Computed values

antipolar Pbca-Hf₀.₅Zr₀.₅O₂ with 3.12% of the host cations replaced by beryllium and 1.56% of the oxygen sites left vacant to compensate, clamped to the polar phase's (001) plane at 0% biaxial strain, in its own lowest orientation, one quasi-random Zr16Hf15BeO63 cell by r2SCAN+rVV10 → effective number of nearest neighbors of Be 3.0, average bond length lav of Be 1.569 angstrom, effective number of nearest neighbors of Hf 6.7, average bond length lav of Hf 2.125 angstrom, effective number of nearest neighbors of Zr 6.7, average bond length lav of Zr 2.144 angstrom
antipolar orthorhombic (Pbca) HfO2 with Be on 3.12% of the cation sites and compensating vacancies on 1.56% of the O sites, clamped to the polar phase's (001) plane at +2% biaxial strain, in its own lowest orientation, one quasi-random Hf31BeO63 cell by r2SCAN+rVV10 → effective number of nearest neighbors of Be 3.0, average bond length lav of Be 1.591 angstrom, effective number of nearest neighbors of Hf 6.7, average bond length lav of Hf 2.144 angstrom, effective number of nearest neighbors of O 3.3, average bond length lav of O 2.119 angstrom